Calculated properties

optB88-vdW//r2SCAN+rVV10 gives (1-ethyl-1,4-cyclohexadiene)(ethylbenzene)ruthenium adsorbed on bare a-Al$_{2}$O$_{3}$ (lateral cell area: 1.11 nm²) (remark: not checked against measurements; crowded by its periodic images; includes a rearrangement of the surface; one patch of a glass that a learned potential made) a molecular adsorption energy (negative if bound) of -2.09 eV.
RPBE//r2SCAN+rVV10 predicts that MoO2Br2 adsorbed on clean tungsten (110) surface (lateral cell area: 1.13 nm²) (remark: not checked against measurements; a lower, reacted state exists) has a molecular adsorption energy (negative if bound) of -3.12 eV.
optB88-vdW//r2SCAN+rVV10 gives bis(cyclopentadienyl)nickel adsorbed on a full inhibitor layer of aniline (bound by aniline → C6H6N* + ½ H2; 4.5 per nm²) on bare TiN(100) (1.78 nm² cell) (remark: not checked against measurements; its electronic state is in doubt) a molecular adsorption energy (negative if bound) of -0.61 eV.
ωB97M-V//r2SCAN+rVV10 gives (cyclopentadienyl)tris(dimethylamido)hafnium adsorbed on a full inhibitor layer of octylphosphonic acid (bound by OctPO3H2 + OH* → PC8H17O3* + H* + H2O; 5.0 per nm²), less one molecule per cell, on amorphous HfO$_{2}$ with 6.7 OH/nm² (lateral cell area: 1.19 nm²) (remark: not checked against measurements; one patch of a glass that a learned potential made; the reference layer relaxed to a lower form) a molecular adsorption energy (negative if bound) of -0.88 eV.
rev-vdW-DF2//r2SCAN+rVV10 gives HfCl4 adsorbed on a full inhibitor layer of butylsilane (bound by SiH3(nBu) → SiC4H10* + H2; 6.3 per nm²) on clean ruthenium (0001) surface (lateral cell area: 1.57 nm²) (remark: not checked against measurements; the reference layer relaxed to a lower form) a molecular adsorption energy (negative if bound) of -0.30 eV.
ωB97M-V//r2SCAN+rVV10 gives H2 adsorbed on amorphous Ta2O5 with 4.7 OH per nm², carrying the product of O-H* + Mo(NtBu)2(NMe2)2 → O-Mo(NtBu)2(NMe2)* + HNMe2 (1.27 nm² cell) (remark: not checked against measurements; one patch of a glass that a learned potential made; the reference surface relaxed to a lower form; the slab has a lower form) a molecular adsorption energy (negative if bound) of -0.08 eV.
r2SCAN+rVV10 predicts that tricarbonyl(cycloheptatriene)molybdenum adsorbed on a full inhibitor layer of acetic acid (bound by AcOH → C2H3O* + O* + ½ H2; 3.9 per nm²) on bare Mo(110) (1.54 nm² cell) (remark: not checked against measurements) has a molecular adsorption energy (negative if bound) of -0.83 eV.
rev-vdW-DF2//r2SCAN+rVV10 predicts that H2 adsorbed on amorphous MoO3 with 4.1 OH per nm² (a model of molybdenum's native oxide), carrying the product of O-H* + Ru(EtCp)2 → O-Ru(EtCp)* + EtCpH (lateral cell area: 1.46 nm²) (remark: not checked against measurements; one patch of a glass that a learned potential made; the reference surface relaxed to a lower form) has a molecular adsorption energy (negative if bound) of -0.10 eV.
rev-vdW-DF2//r2SCAN+rVV10 predicts that MoCl5 adsorbed on a full inhibitor layer of butanethiol (bound by BuSH → C4H9S* + ½ H2; 6.5 per nm²) on pristine NiAl(110) (lateral cell area: 0.92 nm²) (remark: not checked against measurements; the adsorbed precursor is ionized, so this holds only at about one per cell) has a molecular adsorption energy (negative if bound) of -1.04 eV.
HSE06-D3(BJ)//r2SCAN+rVV10 predicts that H2 adsorbed on Si(100)-(2×1), with one H on each dimer atom, carrying the product of Ru(chd)(CO)3 → Ru(chd)(CO)2* + CO (1.18 nm² cell) (remark: not checked against measurements) has a molecular adsorption energy (negative if bound) of -0.08 eV.
r2SCAN+rVV10 gives H2 adsorbed on amorphous WO3 with 4.1 OH per nm² (a model of tungsten's native oxide), carrying the product of O-H* + Ru(dmbd)(CO)3 → O-Ru(CO)3(dmbd·H)* (lateral cell area: 1.46 nm²) (remark: not checked against measurements; one patch of a glass that a learned potential made) a molecular adsorption energy (negative if bound) of -0.11 eV.
r2SCAN+rVV10 predicts that tetrakis(dimethylamido)hafnium adsorbed on a full inhibitor layer of ethanol (bound by EtOH + OH* → C2H5O* + H2O; 5.7 per nm²) on wurtzite CoO(0001) with 5.7 bridging OH per nm² (a model of native cobalt oxide) (lateral cell area: 1.40 nm²) (remark: not checked against measurements) has a molecular adsorption energy (negative if bound) of -0.66 eV.
r2SCAN+rVV10 predicts that methoxo(methyl)bis(methylcyclopentadienyl)hafnium adsorbed on α-cristobalite SiO2(101) with 4.9 Si-H per nm² (1.63 nm² cell) (remark: not checked against measurements) has a molecular adsorption energy (negative if bound) of -0.60 eV.
r2SCAN+rVV10 predicts that MoCl5 adsorbed on a full inhibitor layer of butylphosphonic acid (bound by BuPO3H2 → PC4H10O3* + ½ H2; 4.8 per nm²) on clean platinum (111) surface (lateral cell area: 1.67 nm²) (remark: not checked against measurements) has a molecular adsorption energy (negative if bound) of -1.04 eV.
optB88-vdW//r2SCAN+rVV10 predicts that hydridodimethylaluminium adsorbed on a full inhibitor layer of aniline (bound by aniline → C6H6N* + ½ H2; 5.4 per nm²) on bare Cu(111) (1.48 nm² cell) (remark: not checked against measurements) has a molecular adsorption energy (negative if bound) of -0.47 eV.
optB88-vdW//r2SCAN+rVV10 predicts that MoCl5 adsorbed on a full inhibitor layer of 3-hexyne (bound by hexyne → C6H10*; 0.6 per nm²) on OH-terminated disordered RuO$_{2}$ layer on Ru(0001) at 3.8 OH/nm², modelling native ruthenium oxide (lateral cell area: 1.57 nm²) (remark: not checked against measurements; its electronic state is in doubt; one patch of a glass that a learned potential made) has a molecular adsorption energy (negative if bound) of -1.95 eV.
r2SCAN+rVV10 gives MoO2Cl2 adsorbed on a full inhibitor layer of aniline (bound by aniline → C6H6N* + H*; 3.6 per nm²), less one molecule per cell, on clean CoSi$_{2}$(111) terminated by a Si-Co-Si trilayer (lateral cell area: 1.10 nm²) (remark: not checked against measurements; includes a rearrangement of the surface) a molecular adsorption energy (negative if bound) of -2.93 eV.
optB88-vdW//r2SCAN+rVV10 predicts that tricarbonyl(2,3-dimethylbutadiene)ruthenium adsorbed on 4H-SiC(0001), with one H on each top Si atom (0.98 nm² cell) (remark: not checked against measurements; on the hexagonally stacked one of this polytype's two terraces) has a molecular adsorption energy (negative if bound) of -0.61 eV.
optB88-vdW//r2SCAN+rVV10 predicts that H2O adsorbed on a full inhibitor layer of acetic acid (bound by AcOH → C2H3O2* + ½ H2; 6.8 per nm²) on clean cobalt (0001) surface (lateral cell area: 1.47 nm²) (remark: r2SCAN+rVV10 missed its lab check on layers' densities and losses) has a molecular adsorption energy (negative if bound) of -0.60 eV.
rev-vdW-DF2//r2SCAN+rVV10 gives tetrakis(dimethylamido)hafnium adsorbed on a full inhibitor layer of (3-aminopropyl)triethoxysilane (bound by APTES → SiC9H22NO3* + H*; 1.7 per nm²), less one molecule per cell, on amorphous Si$_{3}$N$_{4}$ with 4.3×10¹⁴ cm⁻² NH$_{2}$ and 4.3×10¹⁴ cm⁻² NH (lateral cell area: 1.16 nm²) (remark: not checked against measurements; one patch of a glass that a learned potential made; the slab has a lower form) a molecular adsorption energy (negative if bound) of -0.73 eV.